First-principles data

compound	theory	result
Sr3Ti2O7(001) with a Cu(100) overlayer	r²SCAN+rVV10	shortest distance across 2.00 Å; interface dipole 2.48 eV
Si(100) with a cubic CdS(100) overlayer	r²SCAN+rVV10	shortest distance across 2.15 Å; interface dipole 1.30 eV
SrMg2As2(0001) with a TaNi2(110) overlayer	r²SCAN+rVV10	shortest distance across 2.43 Å; interface dipole 1.72 eV
SrSiO3(10-1) with a Pd(111) overlayer	r²SCAN+rVV10	shortest distance across 2.13 Å; interface dipole 1.08 eV
Sr3Ti2O7(001) with a SrNb4O6(001) overlayer	r²SCAN+rVV10	shortest distance across 2.23 Å; interface dipole 1.65 eV
Rb2SnCl6(111) with a V(110) overlayer, coincidence cell 3	r²SCAN+rVV10	shortest distance across 2.37 Å; interface dipole 1.64 eV
KPrO2(0001) with an Ag3Sn(001) overlayer	r²SCAN+rVV10	shortest distance across 3.20 Å; interface dipole 2.52 eV
I4/mmm In(101) on R-3m Al4C3(0001)	r²SCAN+rVV10	shortest distance across 2.76 Å; interface dipole 0.977 eV
ZnSe(110) with a TaAs(103) overlayer	r²SCAN+rVV10	shortest distance across 2.45 Å; interface dipole 0.0790 eV
Sr3SiO(100) with an Au(110) overlayer	r²SCAN+rVV10	shortest distance across 2.36 Å; interface dipole 2.91 eV
cubic CdSe(110) with a Mo3B2(201) overlayer	r²SCAN+rVV10	shortest distance across 2.59 Å; interface dipole 0.324 eV
zinc-blende BN(110) with a CuAl2(211) overlayer	r²SCAN+rVV10	shortest distance across 1.96 Å; interface dipole -0.961 eV
GaAs(110) with a HfTe3(001) overlayer	r²SCAN+rVV10	shortest distance across 3.24 Å; interface dipole -0.318 eV
Na2PtO2(011) with an IrSi(010) overlayer	r²SCAN+rVV10	shortest distance across 2.89 Å; interface dipole 2.72 eV
I4/mmm Ba4Sb2O(101) on P3221 SiO2(10-10)	r²SCAN+rVV10	shortest distance across 1.61 Å
RbLaS2(0001) with a CuAl(001) overlayer, coincidence cell 2	r²SCAN+rVV10	shortest distance across 3.20 Å; interface dipole 2.01 eV
MgTi2O5(110) with an A15 W(100) overlayer	r²SCAN+rVV10	shortest distance across 2.05 Å; interface dipole 1.28 eV
Pbcn Mo2C(010) on R-3c ScBO3(10-11)	r²SCAN+rVV10	shortest distance across 2.10 Å; interface dipole 0.757 eV
ZnO(11-20) with a Ni2Ge(001) overlayer	r²SCAN+rVV10	shortest distance across 1.94 Å; interface dipole -0.0111 eV
La2Sn2O7(100) with a Nb(100) overlayer	r²SCAN+rVV10	shortest distance across 1.99 Å
Ag2SiS3(001) with a MoSi2(001) overlayer	r²SCAN+rVV10	shortest distance across 2.46 Å; interface dipole 0.0114 eV
Lu2SiO5(11-1) with a Pr(0001) overlayer	r²SCAN+rVV10	shortest distance across 2.37 Å; interface dipole 1.29 eV
Ca2Ga2O5(010) with a Pd(111) overlayer	r²SCAN+rVV10	shortest distance across 1.96 Å; interface dipole 0.462 eV
BaMg2As2(0001) with a Cu(111) overlayer, coincidence cell 2	r²SCAN+rVV10	shortest distance across 2.59 Å; interface dipole 1.95 eV